Simulation summary

compound, space group, functional, remark, "energy of mixing ΔE_mix (reference states: BeCo and AlCo, both in space group Pm-3m) [meV atom⁻¹]"
BeAlCo2, "Fm-3m, no. 225", WC, doubtful: it includes the strain energy of another functional's geometry, 39.76